Calculated properties

a TiTe contact on β-Ga2O3(100) was studied in r²SCAN, where its interface energy E_int equals -3.70 J/m2.

Within r2SCAN+rVV10, a tetragonal MoO2(101)/Bi2GeTe4(0001) stack (remark: this method failed a lab check: work of separation) is found to have a W_sep of 0.59 J/m2.

Pt(111) on CaZrO3(001) (orthorhombic perovskite structure) was studied in r2SCAN+rVV10 (remark: this method failed a lab check: a work of adhesion's change between two substrates), where its W_sep equals 1.40 J/m2, its work of adhesion Wad (at most 2γ_metal) equals 1.40 J/m2 and its contact angle equals 110 °.

Within r2SCAN+rVV10, a HfN(100)/HfO2(010) (Pbca) stack is found to have a d_min (film–substrate) of 2.06 Å and an interface dipole potential of -1.59 eV.

Within r2SCAN+rVV10 with HSE06 band edges, an AlAs(110)/Rb2PtS2(011) heterostructure is found to have a VBO (AlAs − Rb2PtS2) of -1.03 eV and a CBO (AlAs − Rb2PtS2) of -1.46 eV.

Ti on CdTe(001) was studied in r2SCAN with HSE06 band edges (remark: this method failed a lab check: a barrier's change between two contacts on one III–V crystal; this method failed a lab check: a barrier's change between two nitrides or other such compounds on Si or Ge), where its n-SBH equals 0.26 eV and its p-SBH equals 0.99 eV. Experiment gives Ti on CdTe a Schottky barrier for holes of 1.15 eV.

a NbSi2 contact on GaAs(110) was studied in r2SCAN with HSE06 band edges (remark: this method failed a lab check: a barrier's change between two contacts on one III–V crystal; this method failed a lab check: a barrier's change between two nitrides or other such compounds on Si or Ge), where its n-SBH equals 0.67 eV and its p-SBH equals 0.56 eV.

a CoSi2 contact on Si(100), with interfacial Mo was studied in r²SCAN, where its interface energy E_int equals 1.07 J/m2.

Within r2SCAN+rVV10, a Bi2Ti4O11(100)/MgIn2S4(100) stack is found to have a W_sep of 0.27 J/m2, a d_min (film–substrate) of 2.17 Å and an interface dipole potential of -1.21 eV.

β-AlInxGa1−xO3 (x = 0.25)/β-(InxGa1−x)2O3 (x = 0.125), pseudomorphic on β-Ga2O3(−201) was studied in a dielectric-dependent hybrid + spin-orbit coupling (remark: this method failed a lab check: barrier for holes), where its VBO (β-AlIn0.25Ga0.75O3 − β-In0.25Ga1.75O3) equals -0.215 eV.

a TiAl(110)/Cu(100) stack was studied in r2SCAN+rVV10, where its W_sep equals 3.18 J/m2, its d_min (film–substrate) equals 2.41 Å and its contact potential difference Φ(TiAl) − Φ(Cu) equals -0.37 eV.

crystalline Ta3Ni/a-HfSiO4, interfacial oxygen 2 nm⁻² was studied in r²SCAN (remark: a learned potential made the glass), where its electrode work function (WF) after interface cleavage equals 4.394 eV and its unrelaxed Wad equals 2.426 J/m2.

a Bi2Se3(0001)/KI(100) stack was studied in r2SCAN+rVV10, where its W_sep equals 0.21 J/m2, its d_min (film–substrate) equals 3.65 Å and its interface dipole potential equals 0.15 eV.

crystalline Zr3AlN4/a-ZrO2 was studied in r²SCAN (remark: a learned potential made the glass), where its electrode work function (WF) after interface cleavage equals 4.223 eV and its unrelaxed Wad equals 2.825 J/m2.

CaSi on Si(110), with segregated Ge was studied in r2SCAN with HSE06 band edges (remark: this method failed its lab check), where its n-SBH equals 0.52 eV and its p-SBH equals 0.60 eV.

Si_In substitutional defect at the interface between Au(001) and InP(001) (1.43×10¹⁴ cm⁻²) was studied in HSE (remark: a nearly equal site gives another shift; the Fermi level reaches a band edge; an idealized interface; the same calculation in r2SCAN failed its lab check on Si and Ge), where its ΦBn equals -0.12 eV and its hole Schottky barrier height equals 1.47 eV.

Within r2SCAN+rVV10, a ZrRu(110)/Ag2O3(010) stack is found to have a d_min (film–substrate) of 1.93 Å and an interface dipole potential of -1.83 eV.

a Sb2Te3(0001)/PtF4(100) stack was studied in r2SCAN+rVV10, where its W_sep equals 0.74 J/m2, its d_min (film–substrate) equals 2.65 Å and its interface dipole potential equals -4.95 eV.

Within r2SCAN+rVV10, Im-3m Cr(100) on Pm-3m BaSnO3(100) (remark: this method failed a lab check: work of separation) is found to have a W_sep of 3.32 J/m2.

a Rh(110)/InGaN2(100) [wurtzite (11-20)] stack was studied in r2SCAN+rVV10, where its d_min (film–substrate) equals 1.96 Å and its interface dipole potential equals 0.52 eV.

an Al(110)/BaBiO3(10-1) stack was studied in r2SCAN+rVV10 (remark: this method failed a lab check: work of separation), where its W_sep equals 3.12 J/m2.

β-Al0.75Ga1.25O3/β-Al1.5In0.5O3 on β-Al0.75Ga1.25O3(001) was studied in a dielectric-dependent hybrid + spin-orbit coupling, where its CBO (β-Al1.5In0.5O3 − β-Al0.75Ga1.25O3) equals 0.111 eV, its calculated bandgap of β-Al0.75Ga1.25O3 equals 5.937 eV and its calculated bandgap of β-Al1.5In0.5O3 equals 6.148 eV.

Within r2SCAN+rVV10, a tetragonal HfO2(001)/WN(10-12) stack, which rearranged (remark: an idealized interface; this method failed its lab check) is found to have a high-frequency (clamped-ion) inverse interface capacitance of -0.7 m²/F and an interface contribution to EOT (frozen ions) of -0.2 Å.

a ScB2 contact on In2AsP(110) was studied in r2SCAN with HSE06 band edges (remark: this method failed its lab check), where its n-SBH equals 0.19 eV and its p-SBH equals 0.56 eV.